Compound; Symmetry; Case; Method; Surface energy per unit area [J/m^2]
TiAl(100) slab; P4/nmm, #129; slab thickness = 7.0 Å; EAM (force field); 1.35
AgCu₂(11-20) slab; P-3m1, #164; slab thickness = 6.7 Å; PET-OMAD-S (machine-learned potential); 1.46